Simulation summary

At the DFT (PBEsol) level, tetragonal Al2Pt5Y [No. 139] shows a bulk modulus of 196 GPa.
According to HSE06 hybrid DFT, a neutral Mg-on-Zn antisite (site 2 of 3) in monoclinic MgSe2Zn [No. 8] (relative to the pure elements, supercell of 24 atoms) (remark: doubtful: it includes the strain energy of another functional's geometry) has a formation enthalpy of -1.07 eV.
According to SG4, an I-on-Te substitution (site 4 of 7) in monoclinic Cd2Hg4Te7Zn [No. 8] (1 out of 21) (remark: doubtful) has an energy of substitution of 0.35 eV.
According to SevenNet-0 (machine-learned potential), Zr2O2TeS [Cm] (remark: doubtful: it includes the strain energy of another functional's geometry) has an excess enthalpy over a mechanical mixture of P63mc ZrOTe and P63mc ZrOS of 23.22 meV per atom.
At the r²SCAN+SOC level, a neutral native Mg interstitial in trigonal Bi2MgZr6 [No. 157] (27 atoms per supercell) shows a DOS within ~0.4 eV of E_F of 0.712 states/eV per atom.
At the rVV10 level, monoclinic Ga4In4Se7Te [No. 6] shows a theoretical energy gap between occupied and unoccupied states of 0.037 eV.
According to DFT-LDA, SrIrGaO6 [P312] has a DOS within ~0.2 eV of E_F of 0.668 states/eV per atom.
At the HSE06 hybrid DFT level, the (001) surface of SrP2 [P21/c] (5.9 Å film) (remark: doubtful: it includes the strain energy of another functional's geometry) shows a specific surface energy of 0.56 J m-2.
According to r²SCAN+rVV10, a (100) slab of orthorhombic GeNiTa [No. 62] (film 12.4 angstroms in thickness) has a DOS within ~0.2 eV of E_F of 0.786 states/eV per atom.
At the DFT (PBEsol) level, orthorhombic FrGaP [No. 71] shows a bulk modulus of 23 GPa.
At the HSE06 hybrid DFT level, a neutral O vacancy (4-fold site) in RbScS2O8 [P-3] (36-atom cell, from the pure elements) (remark: doubtful: the cells may differ in a second way, such as a distortion that only some of them made, so their differences needn't come from the stated change) shows a formation enthalpy of 2.56 eV.
According to r²SCAN+D3(BJ)-ATM+SOC, a neutral Pt-on-Bi antisite in cubic BiPtSb [No. 198] (relative to the pure elements, supercell of 24 atoms) (remark: doubtful: it includes the strain energy of another functional's geometry) has a formation enthalpy of 1.53 eV.
According to MACE-MPA-0 (machine-learned potential), tetragonal BaO5PbSr2 [No. 111] has a G_H of 14.67 GPa, a Young's modulus (Voigt–Reuss–Hill average) of 41.18 GPa, a largest normal-mode wavenumber at the simulation cell's Brillouin-zone center of 558.3 cm-1, a Poisson's ratio ν_H in the Hill approximation of 0.403, an aggregate compressional wave velocity V_P of 4.049 km s⁻¹ and a transverse acoustic velocity v_T in polycrystalline form of 1.630 km s⁻¹.
At the MACE-MPA-0 (machine-learned potential) level, orthorhombic BaO8Si2U [No. 63] shows a formation energy per atom of -3.17 eV per atom.
At the HSE06 hybrid DFT level, a (110) slab of monoclinic Cr2Mg2O7 [No. 12] (film 14.8 angstroms in thickness) shows a theoretical band gap of 1.11 eV.
According to HSE06+D3(BJ), a neutral Zr-on-Nb antisite in monoclinic HfNb2S8Zr [No. 12] (relative to the pure elements, supercell of 24 atoms) (remark: doubtful: it includes the strain energy of another functional's geometry) has a formation enthalpy of -2.13 eV.
At the PET-MAD-S 1.6 (machine-learned potential) level, monoclinic LiMgN3SiSr [No. 12] shows a volume of 12.3 Å3/atom.
At the r2SCAN meta-GGA level, the neutral O interstitial in tetragonal CdTe2Zn [No. 115] (relative to the pure elements, supercell of 32 atoms) shows a formation enthalpy of -0.42 eV.
At the r2SCAN meta-GGA level, Co substituting for Mo in CuMoO4-III [P-1] (1 in 4) (remark: not the ground state) shows a total magnetization of the cell of 5 μB and a max. atomic spin moment m_s of 1.244 μB.
According to PET-OMat-S (machine-learned potential), tetragonal AsNZr2 [No. 123] has a G_H of 86.14 GPa, a Young's modulus (Voigt–Reuss–Hill average) of 219.6 GPa, a C11 of 273.6 GPa, a C12 of 145.3 GPa, a C13 of 68.69 GPa and a C33 of 349.6 GPa.
At the r²SCAN+SOC level, the (100) surface of HfCu2Si2 [I4/mmm] (5.5 Å film) (remark: doubtful) shows a DOS within ~0.2 eV of E_F of 0.251 states/eV per atom.
At the DFT (PBEsol) level, a (110) slab of tetragonal AgAu3Sc2 [No. 99] (film 7.4 angstroms in thickness) shows a DOS within ~0.2 eV of E_F of 0.690 states/eV per atom.
According to LAK, a Ba-on-Sr substitution in orthorhombic strontium stannate [No. 74] (x_Ba = 25%) has a theoretical width of the largest electronic gap close to E_F of 2.494 eV and a theoretical energy gap between occupied and unoccupied states of 2.494 eV. When undoped SrSnO3 (perovskite, Pnma) is measured, the optical gap is 4.06 eV.
According to r2SCAN meta-GGA, a (100) slab of tetragonal CdGeNa2O4 [No. 82] (film 5.1 angstroms in thickness) has a specific surface energy of 0.82 J m-2.
According to SevenNet-0 (machine-learned potential), Fe7Co5Pd2 [P4/mmm] has a C44 of 73.09 GPa and a Poisson's ratio ν_H in the Hill approximation of 0.347.
According to WC, a neutral missing Au atom (site 3 of 3) in tetragonal Au4Ba2MgZn3 [No. 115] (30 atoms per supercell) has a DOS within ~0.4 eV of E_F of 0.493 states/eV per atom.
At the HSE06 hybrid DFT level, the (010) surface of InGaAl3As5 [Cm] (8.1 Å film) shows a theoretical E_g^dir of 2.026 eV.
According to r²SCAN+SOC, a Ga-on-Au substitution (14-fold site) in monoclinic Au8CaNi4 [No. 12] (1 out of 16) (remark: doubtful: it includes the strain energy of another functional's geometry) has an energy of substitution of -0.33 eV.
According to MS-B86bl, a F-on-O substitution (site 6 of 8) in orthorhombic GeHfO8Ti2 [No. 25] (1 out of 32) (remark: doubtful: it includes the strain energy of another functional's geometry) has an energy of substitution of -0.13 eV.
At the SCAN+rVV10 level, a (110) slab of orthorhombic GaYZr2 [No. 63] (film 8.3 angstroms in thickness) (remark: doubtful: it includes the strain energy of another functional's geometry) shows a specific surface energy of 1.72 J m-2.
According to HSE06 hybrid DFT, Mn substituting for Ta in TaP [I41md] (10% Mn) (remark: doubtful: the moment doesn't fit the electron count, so bands are partly filled on this k-mesh) has a theoretical energy gap between occupied and unoccupied states of 0.000 eV, a total magnetization of the cell of 2.25 μB and a max. atomic spin moment m_s of 3.821 μB.
At the DFT (PBEsol) level, a (001) surface slab of HfMo2Nb6 (thickness: approx. 9 Å, indexing: ordered cell) shows a DOS within ~0.2 eV of E_F of 1.019 states/eV per atom.